Computed values

the reaction Ru(CH2CHCHCH)* → Ru* + CH2CHCHCH* on Ru(10-11) was studied in harmonic transition-state theory on RPBE//rev-vdW-DF2 (remark: the barrier may be too low, as DFT didn't follow the whole path), where its log10 of the forward rate constant in s⁻¹ (200 °C) equals 3.0, its log10 of the forward rate constant in s⁻¹ (300 °C) equals 4.7, its log10 of the forward rate constant in s⁻¹ (400 °C) equals 5.9 and its log10 of the backward rate constant in s⁻¹ (300 °C, per site at unit coverages) equals 4.8.

A surface O atom (bonded to 3 Hf, and to Hf of the adsorbate; 1.5 Å below the adsorbate-free surface's top heavy atom) beside the adsorbed product of the step O-HfCl3* + H2O → O-HfCl2(OH)* + HCl (earlier: HfCl4 binds at O-H and loses Cl as HCl) on hydroxylated monoclinic HfO2(-111) surface (2.3 terminal OH/nm², 2.3 bridging OH/nm²) (coverage 0.76 per nm²) was studied in r2SCAN on r2SCAN+rVV10 geometries (remark: the product may have lower forms), where its Bader charge of O (ground state) equals -1.34 e and its Bader charge of O (with the core hole, counting its charge) equals -0.82 e.

Within r2SCAN-D4//ωB97X-D3(BJ), the gas-phase dissociative electron attachment e⁻ + Zr(OMe)4(CO) → Zr(OMe)3(CO) + OCH3⁻ (remark: not checked against measurements) is found to have a thermochemical threshold energy at 0 K of 2.56 eV.

Within RPBE//rev-vdW-DF2, Mo((CH3)3CN)2(N(CH3)2)2 adsorbed on Si-terminated hexagonal MoSi2(10-11) (remark: the same calculation in rev-vdW-DF2 missed its lab check; some starts fell apart, so it may be short-lived) is found to have an adsorption energy (negative if bound) of 0.90 eV and a formation energy (against Mo(s), CH4(g), NH3(g) and H2(g)) of 13.89 eV.

A Si dangling bond (backed by three Si, a centre of the Pb family) near the interface of SiO2 on Si0.75Ge0.25(110) strained to Si (0.8 Å into the Si0.75Ge0.25 from interface 2, Fermi level at the VBM of Si0.75Ge0.25, against H2 molecules) was studied in DFT-r2SCAN (remark: one site in one model; not checked against measurements), where its formation energy from the H-passivated site (charge +1) equals 1.26 eV, its formation energy from the H-passivated site (charge 0) equals 1.03 eV and its formation energy from the H-passivated site (charge -1) equals 1.66 eV.

Within DFT (LDA), an antiparallel bilayer of boron phosphide on MoS2 in AbA Ac stacking (sites lettered from the bottom, anions in capitals, strained to a common lattice) (remark: not checked against measurements) is found to have an energy relative to AbA Ba stacking of 23.36 meV per unit cell, an interlayer spacing between the facing atomic planes of 3.599 Å and an electrostatic potential step (vacuum above minus below) of 160.1 mV.

the reaction Ir(EtCp)(chd)* → Ir(chd)* + (EtCp)* on Ir(111) (chd: 1,3-cyclohexadiene) was studied in RPBE//rev-vdW-DF2 (remark: this method puts whole depositions too far uphill), where its reaction energy (each species adsorbed separately) equals -2.21 eV.

Within r2SCAN+rVV10, an N atom (bonded to 2 H, and to 2 Al of the surface) of intact adsorbed NH2 on adsorbate-free Al(111) (coverage 0.91 per nm²) is found to have a bond length N-H of 1.02 Å, a bond length N-Al (to the surface) of 2.00 Å and a height above the adsorbate-free surface's top heavy atom of 1.7 Å.

An O atom (neighbours In at 2.10 Å (which has 4 O), Zn at 2.14 Å (5 O), In at 2.16 Å (5 O), Zn at 2.24 Å (5 O)) in amorphous multicomponent oxide with In, Ga and Zn cations in a mole ratio of 5:1:6 (defect-free, quenched sample 2) was studied in HSE06 ΔSCF on r2SCAN geometries (remark: not checked against measurements; a learned potential made the glass), where its core-level O 1s binding-energy shift (relative to its element's mean in the defect-free film) equals 0.08 eV.

Within DFT-HSE06, hydrogen substituting for nitrogen in monoclinic YAl3N4 (Cm, monoclinic) (an ordered alloy, on the 2a site with 2 Al + 2 Y neighbours at a mean 1.99 Å) is found to have a zero phonon line (hole capture at charge +1) of 1.99 eV, a relaxation energy (hole capture at charge +1) of 0.93 eV, a mean phonon energy (hole capture at charge +1) of 67 meV, a lower bound on the Huang Rhys factor (hole capture at charge +1) of 13.9, a classical barrier to nonradiative capture (hole capture at charge +1) of 0.30 eV and an emission peak if radiative (hole capture at charge +1) of 1.05 eV.

Al(CH3)Br2* → Al(CH3)Br* + Br* on Al/Sc-terminated Al3Sc(111) was studied in RPBE//rev-vdW-DF2 (remark: this method puts whole depositions too far uphill), where its reaction energy (each species adsorbed separately) equals -0.22 eV.

the reaction SiH3OH* → SiH2OH* + H* on Ru/Si-terminated CsCl-type RuSi(110) was studied in r2SCAN+rVV10//rev-vdW-DF2 (remark: not checked against measurements), where its reaction energy (each species adsorbed separately) equals 0.07 eV.

Within DFT-r2SCAN, an O atom (bonded to 1 In and 2 Ga; 3.28 Å from the defect) at an O vacancy (charge +2; the missing O was bonded to 1 In, 1 Ga and 2 Zn; nearest metals Zn at 2.4 Å, In at 2.5 Å, Zn at 2.7 Å, Zn at 2.9 Å and Ga at 3.0 Å) in amorphous multicomponent oxide with In, Ga and Zn cations in a mole ratio of 1:1:2 (remark: such values missed their lab check; a learned potential made the glass; includes a lasting rearrangement of the glass) is found to have a quadrupole coupling C_Q of ¹⁷O of 5.13 MHz and a field-gradient asymmetry η of 0.59.

Within binary-encounter-Bethe (BEB) theory on Hartree-Fock orbitals with an ωB97M-V threshold, gaseous AlF (name: aluminium monofluoride) (remark: not checked against measurements) is found to have a total electron-impact ionization cross section at 70 eV of 3.94 Å², a total electron-impact ionization cross section at 100 eV of 3.78 Å², a total electron-impact ionization cross section at 200 eV of 3.01 Å², a total electron-impact ionization cross section at 500 eV of 1.80 Å² and a total electron-impact ionization cross section at 1000 eV of 1.10 Å².

Within r2SCAN+rVV10//rev-vdW-DF2, CH3(ads) → CH2(ads) + H(ads) on TiSi(210) (Si termination, b < c < a setting) (remark: not checked against measurements) is found to have a reaction energy (each species adsorbed separately) of 0.00 eV.

The reaction [C2H3O2]* + WF6 → F* + [C2H3O2]WF5* at a full inhibitor layer of acetic acid (bound by AcOH → C2H3O2* + ½ H2; 5.6 per nm²) on bare (100) face of TiN (1.78 nm² cell) was studied in optB88-vdW//r2SCAN+rVV10 (remark: not checked against measurements; an unconfirmed saddle; its electronic state is in doubt; the adsorbed precursor is ionized, so this holds only at about one per cell), where its activation barrier (from the adsorbed state) equals 0.80 eV.

Within scalar-relativistic MP2, a free pair of neutral rubidium and palladium atoms (lowest electronic state found, spin-unrestricted) (remark: unlike r2SCAN's) is found to have a net number of unpaired spins (0.45 Å apart) of 1.

Within PBEsol ΔSCF on r2SCAN+rVV10 geometries, an F atom (in F5W; bonded to W, and to Zr of the surface; F-W 2.08 Å, F-surface Zr 2.14 Å) of reacted WF6 (split into F5W (on O and Zr) and F (on Zr)) on clean monoclinic ZrO2(-111) slab (coverage 0.75 per nm²) (remark: its lab check passed, but had no case like this; other products may be lower) is found to have a core-level F 1s binding energy (from the vacuum level of the adsorbate-free surface, calibrated to one measured line) of 690.01 eV.

the gas-phase dissociative electron attachment e⁻ + HtBu-amd → tBu-amd⁻ + H (parent molecule: N,N'-di-tert-butylacetamidine) was studied in PBE0-D3(BJ)//ωB97X-D3(BJ) (remark: not checked against measurements), where its thermochemical threshold energy at 0 K equals 2.19 eV.

Within DFT-r2SCAN, interstitial H at the interfaces of Si3N4 on both polar surfaces of GaN (5.4 Å into the GaN from interface 2, the N face, (000-1), of GaN against Si3N4, bonded to 1 Ga + 1 N at charge +1, bonded to 3 Ga at charge -1) (remark: one site in one model; one charge is only metastable; the H stays a proton, with its electrons on the stack's own atoms; the same calculation in HSE06 missed its lab check) is found to have a transition level above valence band of GaN (+1/0) of 2.92 eV.

Within r2SCAN+rVV10, a free-standing (-111) slab of monoclinic (P21/c) Hf0.5Zr0.5O2 with 5 cation layers (Hf and Zr in alternate planes, 1×2 cell, bare) (remark: not checked against measurements) is found to have a mean bond length of O bound to 2 cations (at the surface) of 1.98 Å, a mean Bader charge of O bound to 2 cations (at the surface) of -1.21 e, a mean bond length of O bound to 3 cations (at the surface) of 2.14 Å, a mean Bader charge of O bound to 3 cations (at the surface) of -1.33 e, a mean bond length of O bound to 4 cations (at the surface) of 2.19 Å and a mean Bader charge of O bound to 4 cations (at the surface) of -1.36 e.

The reaction Ru(tmm)(CO)3 → C7H5O3Ru* + H* (by C-H scission; Ru(tmm)(CO)3 = tricarbonyl(trimethylenemethane)ruthenium) at a full inhibitor layer of butylphosphonic acid (bound by BuPO3H2 → PC4H10O3* + ½ H2; 5.4 per nm²), less one molecule per cell, on clean tungsten (110) surface (1.48 nm² cell) was studied in r2SCAN+rVV10 (remark: not checked against measurements; the reference layer relaxed to a lower form), where its reaction energy (from the separated reactants to the adsorbed products) equals 1.14 eV.

Within r2SCAN+rVV10 on rescaled rev-vdW-DF2 geometries, F in place of one Al atom in the top plane of the Al/Ru-terminated RuAl(110) surface (F relaxes off the site) (remark: the same calculation in rev-vdW-DF2 missed its lab check on pure metals; the slab may have a lower magnetic state) is found to have a substitution energy (F taken from gaseous HF minus ½ H2, Al returned to solid Al) of 2.19 eV and a segregation energy (from the like site 4.2 Å deep, negative if this site is favored) of -3.73 eV.

Within RPBE on r2SCAN geometries, substitutional B on the Ti site in amorphous TiN (mean over sites) (remark: not checked against measurements; a learned potential made the glass; sites were chosen for an easy hop of the host's atom) is found to have a barrier to hop into a neighbouring Ti vacancy of 1.05 eV.

Within a mean-field microkinetic model on RPBE//rev-vdW-DF2 (worse than guessing on published processes), thermal ALD of RhSi on Si-terminated MnP-type RhSi(011) (axes b < a < c) from Rh(Me-amd)(CO)2, then SiH3CH3 (doses: 10 Pa for 2 s then 100 Pa for 10 s, with 5 s purges, Me-amd: N,N'-dimethylacetamidinate) (remark: this model missed its lab check; growth from the precursor alone may be false; the precursor already loosens a ligand as it lands; the model has no sink for the precursor's carbon, so any that stays limits growth; unlimited, CVD-like growth from an endless supply of gas, with solid C favoured) is found to have a net Rh growth per cycle (200 °C) of 0.17 atoms/nm², a net Si growth per cycle (200 °C) of 0.17 atoms/nm², a net Rh growth per cycle (300 °C) of 49 atoms/nm² and a net Si growth per cycle (300 °C) of 50 atoms/nm².

Within r2SCAN + T-matrix and Boltzmann transport, zinc substituting for germanium in zinc-blende GeSi (F-43m, cubic) (ordered model, charge -2, no free-carrier scattering, 1e20 defects/cm³) (remark: this method missed its lab check on dopants that give free carriers; the real, disordered material conducts heat much less well) is found to have a mean phonon-defect scattering rate (0.5 THz) of 0.0054 ns⁻¹, a mean phonon-defect scattering rate (1 THz) of 0.084 ns⁻¹, a mean phonon-defect scattering rate (1.5 THz) of 0.45 ns⁻¹, a mean phonon-defect scattering rate (2 THz) of 2.0 ns⁻¹, a mean phonon-defect scattering rate (3 THz) of 36 ns⁻¹ and a mean phonon-defect scattering rate (4 THz) of 28 ns⁻¹.

the aqueous cleavage of the Ge-O bond of Ge(OH)3-OSiH3 (a cluster model of SiGe's oxide) by HO2⁻ (keeping its O-O bond) (3 further explicit waters, etchant at 1 mol/L, associative path) was studied in r2SCAN-D4/SMD//B3LYP-D4 (remark: this method missed its lab check), where its Gibbs energy of the reactant complex relative to the separated reactants (25 °C) equals -14.8 kJ/mol, its Gibbs energy of the first transition state relative to the separated reactants (Ge-O forms, 25 °C) equals 4.4 kJ/mol, its Gibbs energy of the intermediate relative to the separated reactants (adduct, 25 °C) equals -29.7 kJ/mol, its Gibbs energy of the second transition state relative to the separated reactants (Ge-O breaks, 25 °C) equals 11.2 kJ/mol and its Gibbs energy of the product complex relative to the separated reactants (25 °C) equals -15.4 kJ/mol.

Within PBE0-D3(BJ)//ωB97X-D3(BJ), dissociative electron capture by gaseous SOBr2 to give SOBr⁻ and atomic bromine (remark: not checked against measurements; a ground state's spin is unsure) is found to have a thermochemical threshold energy at 0 K of -0.27 eV.

a peroxide defect (q = +2) formed by hole self-trapping in amorphous In-Ga oxide with In:Ga = 1:1 (on atoms within a few Å of an O site at the top of the valence band, originally bonded to Ga at 1.87 Å, In at 2.04 Å, In at 2.23 Å, Fermi level at the conduction band minimum, against the perfect film) was studied in DFT-HSE06 (remark: a learned potential made the glass; not checked against measurements, and a related check on crystals missed; one site in one model), where its formation energy (charge +2) equals 2.29 eV.

Within r2SCAN+rVV10, one F atom + pristine 1L-WS2 (1H phase, no substrate) (at the transition state for passing through) is found to have a harmonic wavenumber of the guest with the sheet held still (highest mode) of 391 cm-1, a harmonic wavenumber of the guest with the sheet held still (2nd highest mode) of 388 cm-1 and a harmonic wavenumber of the guest with the sheet held still (3rd highest mode, negative if imaginary) of -207 cm-1.

Within DFT-r2SCAN, an O atom (bonded to 2 Ga and 1 Zn; 3.33 Å from the defect) at interstitial H (charge -1; as a hydroxyl; nearest metals Zn at 2.6 Å, In at 2.8 Å, Ga at 2.9 Å, Ga at 2.9 Å and In at 3.1 Å) in InGaZnO4 in a low-density amorphous state at 5.53 g/cm³ (remark: such values missed their lab check; a learned potential made the glass; it may ionize in a larger cell; metals trap two of the electrons, and in HSE06 such forms are almost never as stable as charge +1) is found to have a quadrupole coupling C_Q of ¹⁷O of 4.82 MHz and a field-gradient asymmetry η of 0.38.

The band of the rock of SiH3 bonded to Si (2 modes per cell) at the reacting site after the step Si2H6(g) → Si2H5* + H* (at two bonded surface atoms (bare Si and bare Si)) on Si(110) covered with hydrogen except at the reacting site (1.3 nm² cell) was studied in r2SCAN+rVV10 (remark: not checked against measurements; this method's intensities are noisy on Si and Ge, and weak ones by twofold or more; the product may have lower forms), where its infrared intensity (per cell, field normal to the surface) equals 10 km/mol.